Relaxed structures from a DFT study of these cases, among others:
- the reaction 1/2 O2(g) → O(surface) on initially bare W(110), after adsorbing 1.2 O per nm²
- the reaction O(g) → O(surface) on initially bare W(110), after adsorbing 1.2 O per nm²
- the reaction H2O(g) → O(surface) + H2(g) on initially bare W(110), after adsorbing 1.2 O per nm²
- the removal of one surface atom as W(g) on initially bare W(110), after adsorbing 1.2 O per nm²
- the removal of one surface atom as W(g) on bare W(110)
- the reaction 1/2 O2(g) → O(surface) on initially bare W(110), after adsorbing 3.5 O per nm²
- the reaction O(g) → O(surface) on initially bare W(110), after adsorbing 3.5 O per nm²
- the reaction H2O(g) → O(surface) + H2(g) on initially bare W(110), after adsorbing 3.5 O per nm²

They can include metastable forms and reference structures, such as a clean host or a free molecule. Learned potentials proposed many of the starting structures, and made any amorphous part.

The surface at one coverage (OW60), relaxed in r2SCAN+rVV10 with the first 24 atoms held:
61
Lattice="10.4849 0 0 -3.8127 8.0879 0 0 0 28" pbc="T T F"
W 1.43 0.674 2
W 6.672 0.674 2
W -0.953 2.022 2
W 4.289 2.022 2
W 1.906 3.37 2
W 7.149 3.37 2
W -0.477 4.718 2
W 4.766 4.718 2
W -2.86 6.066 2
W 2.383 6.066 2
W 0 7.414 2
W 5.242 7.414 2
W 0 0 4.235
W 5.242 0 4.235
W 2.86 1.348 4.235
W 8.102 1.348 4.235
W 0.477 2.696 4.235
W 5.719 2.696 4.235
W -1.906 4.044 4.235
W 3.336 4.044 4.235
W 0.953 5.392 4.235
W 6.196 5.392 4.235
W -1.43 6.74 4.235
W 3.813 6.74 4.235
W 1.431 0.67 6.47
W 6.672 0.675 6.475
W -0.951 2.023 6.474
W 4.288 2.025 6.475
W 1.906 3.368 6.474
W 7.151 3.366 6.469
W -0.477 4.722 6.47
W 4.768 4.716 6.474
W 2.385 6.062 6.476
W 7.622 6.066 6.475
W -0.001 7.414 6.475
W 5.24 7.417 6.47
W 2.851 1.347 8.719
W 8.105 1.348 8.713
W 0.479 2.686 8.702
W 5.725 2.701 8.719
W -1.902 4.041 8.714
W 3.338 4.04 8.726
W 0.956 5.385 8.72
W 6.202 5.384 8.702
W -1.431 6.738 8.713
W 3.816 6.733 8.72
W 1.431 8.087 8.7
W 6.671 8.083 8.714
W 1.427 0.682 10.874
W 6.694 0.664 10.877
W 4.332 1.931 10.854
W -0.932 2.023 10.872
W 1.924 3.36 10.938
W 7.143 3.377 10.875
W -0.482 4.705 10.855
W 4.763 4.698 10.939
W 2.359 6.118 10.892
W 7.61 6.051 10.872
W -0.006 7.39 10.877
W 5.255 7.409 10.855
O 3.061 4.624 12.091

The surface at one coverage (O3W60), relaxed in r2SCAN+rVV10 with the first 24 atoms held:
63
Lattice="10.4849 0 0 -3.8127 8.0879 0 0 0 28" pbc="T T F"
W 1.43 0.674 2
W 6.672 0.674 2
W -0.953 2.022 2
W 4.289 2.022 2
W 1.906 3.37 2
W 7.149 3.37 2
W -0.477 4.718 2
W 4.766 4.718 2
W -2.86 6.066 2
W 2.383 6.066 2
W 0 7.414 2
W 5.242 7.414 2
W 0 0 4.235
W 5.242 0 4.235
W 2.86 1.348 4.235
W 8.102 1.348 4.235
W 0.477 2.696 4.235
W 5.719 2.696 4.235
W -1.906 4.044 4.235
W 3.336 4.044 4.235
W 0.953 5.392 4.235
W 6.196 5.392 4.235
W -1.43 6.74 4.235
W 3.813 6.74 4.235
W 1.426 0.673 6.48
W 6.676 0.665 6.465
W -0.957 2.03 6.467
W 4.292 2.024 6.48
W 1.91 3.361 6.465
W 7.145 3.369 6.48
W -0.474 4.72 6.48
W 4.762 4.726 6.467
W -2.855 6.057 6.465
W 2.379 6.065 6.48
W -0.004 7.422 6.467
W 5.245 7.416 6.48
W 5.251 -0.001 8.728
W 2.862 1.344 8.718
W 8.097 1.341 8.728
W 0.485 2.696 8.728
W 5.728 2.678 8.68
W -1.904 4.04 8.718
W 3.331 4.037 8.728
W 0.962 5.374 8.68
W 6.204 5.391 8.727
W -1.434 6.733 8.728
W 3.815 6.736 8.718
W -3.804 8.07 8.68
W -0.9 1.909 10.811
W 4.819 4.605 10.811
W 0.053 7.301 10.811
W 1.432 0.661 10.948
W 6.645 0.732 10.902
W 4.298 2.01 10.948
W 1.879 3.428 10.902
W 7.152 3.357 10.948
W -0.468 4.706 10.948
W -2.887 6.124 10.902
W 2.386 6.053 10.948
W 5.251 7.402 10.948
O 2.622 1.851 12.092
O -2.144 4.547 12.092
O 3.575 7.243 12.092

A gas (O2W, net moment 2 μB), relaxed in r2SCAN+rVV10:
3
O2W
W 0.042 0.022 -0.634
O 1.386 0.023 0.41
O -1.428 -0.045 0.223

The surface at one coverage (O4W60), relaxed in r2SCAN+rVV10 with the first 24 atoms held:
64
Lattice="10.4849 0 0 -3.8127 8.0879 0 0 0 28" pbc="T T F"
W 1.43 0.674 2
W 6.672 0.674 2
W -0.953 2.022 2
W 4.289 2.022 2
W 1.906 3.37 2
W 7.149 3.37 2
W -0.477 4.718 2
W 4.766 4.718 2
W -2.86 6.066 2
W 2.383 6.066 2
W 0 7.414 2
W 5.242 7.414 2
W 0 0 4.235
W 5.242 0 4.235
W 2.86 1.348 4.235
W 8.102 1.348 4.235
W 0.477 2.696 4.235
W 5.719 2.696 4.235
W -1.906 4.044 4.235
W 3.336 4.044 4.235
W 0.953 5.392 4.235
W 6.196 5.392 4.235
W -1.43 6.74 4.235
W 3.813 6.74 4.235
W 1.432 0.68 6.477
W 6.669 0.682 6.471
W 4.287 2.018 6.482
W 9.535 2.012 6.468
W 1.903 3.378 6.47
W 7.151 3.372 6.477
W -0.479 4.714 6.476
W 4.772 4.708 6.468
W -2.861 6.077 6.469
W 2.385 6.07 6.48
W 0.004 7.404 6.464
W 5.241 7.412 6.475
W 2.868 1.327 8.688
W 8.111 1.338 8.728
W 0.471 2.691 8.726
W 5.729 2.679 8.734
W 3.346 4.039 8.715
W 8.585 4.023 8.678
W 0.945 5.389 8.721
W 6.195 5.383 8.722
W -1.425 6.733 8.711
W 3.824 6.725 8.684
W -3.807 8.081 8.718
W 1.428 8.075 8.742
W 1.948 3.265 10.822
W -2.781 5.96 10.807
W 6.699 0.515 10.894
W 1.435 0.656 10.936
W 9.5 2.073 10.891
W 7.161 3.348 10.943
W -0.469 4.707 10.948
W 4.766 4.767 10.89
W 2.428 5.977 10.916
W 5.246 7.403 10.942
W 4.264 2.046 10.952
W -0.017 7.454 10.962
O 10.244 0.506 12.08
O 5.052 0.567 12.102
O 5.489 3.257 12.086
O 0.771 5.865 12.096

The surface at one coverage (O6W60), relaxed in r2SCAN+rVV10 with the first 24 atoms held:
66
Lattice="10.4849 0 0 -3.8127 8.0879 0 0 0 28" pbc="T T F"
W 1.43 0.674 2
W 6.672 0.674 2
W -0.953 2.022 2
W 4.289 2.022 2
W 1.906 3.37 2
W 7.149 3.37 2
W -0.477 4.718 2
W 4.766 4.718 2
W -2.86 6.066 2
W 2.383 6.066 2
W 0 7.414 2
W 5.242 7.414 2
W 0 0 4.235
W 5.242 0 4.235
W 2.86 1.348 4.235
W 8.102 1.348 4.235
W 0.477 2.696 4.235
W 5.719 2.696 4.235
W -1.906 4.044 4.235
W 3.336 4.044 4.235
W 0.953 5.392 4.235
W 6.196 5.392 4.235
W -1.43 6.74 4.235
W 3.813 6.74 4.235
W 1.431 0.685 6.475
W 6.674 0.685 6.475
W -0.948 2.012 6.473
W 4.295 2.012 6.473
W 1.908 3.381 6.475
W 7.15 3.381 6.475
W -0.471 4.708 6.473
W 4.771 4.708 6.473
W -2.858 6.077 6.475
W 2.385 6.077 6.475
W 0.005 7.404 6.473
W 5.248 7.404 6.473
W 2.868 1.329 8.694
W 8.111 1.329 8.694
W 0.476 2.683 8.738
W 5.719 2.683 8.738
W -1.898 4.024 8.694
W 3.345 4.024 8.694
W 0.953 5.379 8.738
W 6.195 5.379 8.738
W -1.421 6.72 8.694
W 3.821 6.72 8.694
W 1.429 8.075 8.738
W 6.672 8.075 8.738
W 1.475 0.558 10.897
W 6.718 0.558 10.897
W 1.952 3.254 10.897
W 7.194 3.254 10.897
W 2.429 5.95 10.897
W 7.671 5.95 10.897
W -0.953 2.062 10.956
W 4.29 2.062 10.956
W -0.476 4.758 10.956
W 4.766 4.758 10.956
W 0.001 7.454 10.956
W 5.243 7.454 10.956
O -0.177 0.553 12.094
O 5.065 0.554 12.094
O 0.299 3.25 12.094
O 5.542 3.249 12.094
O 0.776 5.945 12.094
O 6.018 5.946 12.094

The surface at one coverage (O9W60), relaxed in r2SCAN+rVV10 with the first 24 atoms held:
69
Lattice="10.4849 0 0 -3.8127 8.0879 0 0 0 28" pbc="T T F"
W 1.43 0.674 2
W 6.672 0.674 2
W -0.953 2.022 2
W 4.289 2.022 2
W 1.906 3.37 2
W 7.149 3.37 2
W -0.477 4.718 2
W 4.766 4.718 2
W -2.86 6.066 2
W 2.383 6.066 2
W 0 7.414 2
W 5.242 7.414 2
W 0 0 4.235
W 5.242 0 4.235
W 2.86 1.348 4.235
W 8.102 1.348 4.235
W 0.477 2.696 4.235
W 5.719 2.696 4.235
W -1.906 4.044 4.235
W 3.336 4.044 4.235
W 0.953 5.392 4.235
W 6.196 5.392 4.235
W -1.43 6.74 4.235
W 3.813 6.74 4.235
W 1.431 0.677 6.465
W 6.666 0.687 6.474
W -0.95 2.016 6.48
W 4.287 2.023 6.465
W 1.9 3.383 6.474
W 7.15 3.373 6.465
W -0.479 4.719 6.465
W 4.769 4.712 6.48
W -2.866 6.079 6.474
W 2.384 6.069 6.465
W 0.003 7.408 6.48
W 5.24 7.415 6.465
W -0.01 0.021 8.746
W 5.23 0.024 8.712
W 2.847 1.375 8.694
W 8.091 1.373 8.712
W 0.464 2.72 8.712
W 5.709 2.717 8.746
W -1.919 4.071 8.694
W 3.325 4.069 8.712
W 0.943 5.413 8.746
W 6.183 5.416 8.712
W -1.441 6.765 8.712
W 3.8 6.767 8.694
W 1.388 0.737 10.917
W 4.268 2.094 10.917
W -1.037 2.2 10.948
W 7.107 3.433 10.917
W -0.498 4.79 10.917
W 4.682 4.896 10.948
W 2.341 6.129 10.917
W 5.221 7.486 10.917
W -0.084 7.592 10.948
W 6.668 0.683 10.985
W 1.903 3.379 10.985
W -2.863 6.075 10.985
O 8.372 0.855 12.132
O 0.685 2.174 12.132
O 5.948 2.21 12.095
O 3.606 3.551 12.132
O 1.182 4.906 12.095
O 6.404 4.87 12.132
O -1.16 6.247 12.132
O -3.584 7.602 12.095
O 1.639 7.566 12.132

The surface at one coverage (O12W60), relaxed in r2SCAN+rVV10 with the first 24 atoms held:
72
Lattice="10.4849 0 0 -3.8127 8.0879 0 0 0 28" pbc="T T F"
W 1.43 0.674 2
W 6.672 0.674 2
W -0.953 2.022 2
W 4.289 2.022 2
W 1.906 3.37 2
W 7.149 3.37 2
W -0.477 4.718 2
W 4.766 4.718 2
W -2.86 6.066 2
W 2.383 6.066 2
W 0 7.414 2
W 5.242 7.414 2
W 0 0 4.235
W 5.242 0 4.235
W 2.86 1.348 4.235
W 8.102 1.348 4.235
W 0.477 2.696 4.235
W 5.719 2.696 4.235
W -1.906 4.044 4.235
W 3.336 4.044 4.235
W 0.953 5.392 4.235
W 6.196 5.392 4.235
W -1.43 6.74 4.235
W 3.813 6.74 4.235
W 1.432 0.669 6.47
W 6.674 0.669 6.47
W -0.951 2.017 6.47
W 4.291 2.017 6.47
W 1.908 3.365 6.47
W 7.151 3.365 6.47
W -0.475 4.713 6.47
W 4.768 4.713 6.47
W -2.857 6.061 6.47
W 2.385 6.061 6.47
W 0.002 7.409 6.47
W 5.244 7.409 6.47
W 2.874 1.319 8.719
W 8.116 1.319 8.719
W 0.491 2.666 8.719
W 5.733 2.666 8.719
W -1.892 4.014 8.719
W 3.35 4.014 8.719
W 0.967 5.362 8.719
W 6.21 5.362 8.719
W -1.416 6.71 8.719
W 3.827 6.71 8.719
W -3.799 8.058 8.719
W 1.444 8.058 8.719
W 1.478 0.57 10.958
W 6.721 0.571 10.958
W -0.905 1.919 10.958
W 4.338 1.919 10.958
W 1.955 3.267 10.958
W 7.197 3.267 10.958
W -0.428 4.614 10.958
W 4.814 4.614 10.958
W -2.811 5.962 10.958
W 2.431 5.962 10.958
W 0.048 7.311 10.958
W 5.291 7.311 10.958
O -0.219 0.464 12.145
O 5.023 0.464 12.145
O 2.64 1.812 12.145
O 7.883 1.812 12.145
O 0.258 3.16 12.145
O 5.5 3.16 12.145
O -2.125 4.508 12.145
O 3.117 4.508 12.145
O 0.734 5.856 12.145
O 5.977 5.856 12.145
O -1.649 7.204 12.145
O 3.594 7.204 12.145

The surface at one coverage (O18W60), relaxed in r2SCAN+rVV10 with the first 24 atoms held:
78
Lattice="10.4849 0 0 -3.8127 8.0879 0 0 0 28" pbc="T T F"
W 1.43 0.674 2
W 6.672 0.674 2
W -0.953 2.022 2
W 4.289 2.022 2
W 1.906 3.37 2
W 7.149 3.37 2
W -0.477 4.718 2
W 4.766 4.718 2
W -2.86 6.066 2
W 2.383 6.066 2
W 0 7.414 2
W 5.242 7.414 2
W 0 0 4.235
W 5.242 0 4.235
W 2.86 1.348 4.235
W 8.102 1.348 4.235
W 0.477 2.696 4.235
W 5.719 2.696 4.235
W -1.906 4.044 4.235
W 3.336 4.044 4.235
W 0.953 5.392 4.235
W 6.196 5.392 4.235
W -1.43 6.74 4.235
W 3.813 6.74 4.235
W -0.005 7.424 6.429
W 1.425 0.666 6.465
W 6.682 0.672 6.457
W -0.943 2.01 6.472
W 4.281 2.044 6.47
W 1.921 3.364 6.5
W 7.155 3.364 6.466
W -0.461 4.704 6.476
W 4.759 4.705 6.516
W 2.391 6.062 6.486
W 7.619 6.051 6.461
W 5.234 7.389 6.493
W 5.237 0.059 8.63
W 0.917 5.444 8.639
W 2.877 1.263 8.689
W 8.131 1.307 8.691
W 5.756 2.67 8.729
W -1.873 3.995 8.71
W 6.209 5.354 8.742
W -1.403 6.688 8.674
W -3.786 8.035 8.697
W 0.526 2.639 8.781
W 3.838 6.67 8.789
W 3.334 3.97 8.866
O 1.371 4.061 10.013
O 2.06 6.859 10.099
W 1.522 0.504 10.881
W 6.857 0.529 10.912
W 9.551 1.8 10.917
O 3.466 3.634 10.897
W -2.67 5.947 10.936
W 0.063 7.16 10.941
W 4.331 1.83 10.951
W 7.201 3.225 10.993
W -0.425 4.469 10.961
W 5.41 7.293 10.973
W 5.079 4.688 11.107
O 5.079 0.343 12.014
O -1.509 7.187 12.14
O -0.108 0.482 12.176
O 7.856 1.751 12.16
O 5.583 3.043 12.193
O -2.055 4.5 12.152
O 0.899 5.701 12.167
O 6.225 5.946 12.201
O 3.657 7.228 12.207
O 2.613 1.714 12.368
O -0.074 3.022 12.377
O 4.091 4.927 13.051
W 2.613 5.885 13.171
W 1.361 2.528 13.453
O 1.904 4.113 14.017
O 2.489 6.657 14.668
O 0.956 1.595 14.804

A gas (OW, net moment 2 μB), relaxed in r2SCAN+rVV10:
2
OW
W 0.043 0.026 -0.823
O -0.043 -0.026 0.823

The surface at one coverage (O24W60), relaxed in r2SCAN+rVV10 with the first 24 atoms held:
84
Lattice="10.4849 0 0 -3.8127 8.0879 0 0 0 28" pbc="T T F"
W 1.43 0.674 2
W 6.672 0.674 2
W -0.953 2.022 2
W 4.289 2.022 2
W 1.906 3.37 2
W 7.149 3.37 2
W -0.477 4.718 2
W 4.766 4.718 2
W -2.86 6.066 2
W 2.383 6.066 2
W 0 7.414 2
W 5.242 7.414 2
W 0 0 4.235
W 5.242 0 4.235
W 2.86 1.348 4.235
W 8.102 1.348 4.235
W 0.477 2.696 4.235
W 5.719 2.696 4.235
W -1.906 4.044 4.235
W 3.336 4.044 4.235
W 0.953 5.392 4.235
W 6.196 5.392 4.235
W -1.43 6.74 4.235
W 3.813 6.74 4.235
W 1.426 0.691 6.485
W 6.662 0.688 6.485
W -0.965 2.049 6.474
W 4.295 2.017 6.468
W 1.907 3.363 6.468
W 7.137 3.396 6.474
W -0.48 4.735 6.485
W 4.756 4.732 6.485
W -2.872 6.093 6.474
W 2.389 6.061 6.468
W 0.001 7.407 6.468
W 5.231 7.44 6.474
W -0.036 0.092 8.7
W 2.88 1.356 8.674
W 8.054 1.435 8.7
W 3.318 4.033 8.674
W -1.943 4.137 8.7
W 0.974 5.4 8.674
W 6.147 5.479 8.7
W 1.411 8.077 8.674
W 0.457 2.796 8.776
W 5.654 2.775 8.776
W -1.449 6.84 8.776
W 3.748 6.819 8.776
O 4.68 1.376 10.022
O 2.156 2.657 10.022
O 2.774 5.42 10.022
O 0.249 6.701 10.022
W 1.242 0.903 10.915
W 6.615 0.965 10.916
W 9.387 2.24 10.946
W 7.073 3.62 10.946
W -0.664 4.947 10.915
W 4.709 5.009 10.916
W 7.481 6.284 10.946
W 5.166 7.664 10.946
O 2.835 0.761 12.039
O 3.805 3.69 12.039
O 0.929 4.805 12.039
O 1.898 7.734 12.039
O 8.245 0.975 12.142
O -1.709 3.697 12.142
O 6.338 5.019 12.142
O -3.616 7.741 12.142
O 0.506 2.256 12.261
O 6.04 2.393 12.261
O -1.4 6.3 12.261
O 4.134 6.437 12.261
W 4.508 2.646 13.463
W 1.286 3.598 13.463
W 2.602 6.69 13.463
W -0.62 7.642 13.463
O 4.498 0.926 14.067
O 2.619 2.512 14.067
O 2.592 4.97 14.067
O 0.712 6.556 14.067
O 5.198 3.643 14.63
O 0.077 3.701 14.63
O -1.829 7.745 14.63
O 3.292 7.687 14.63
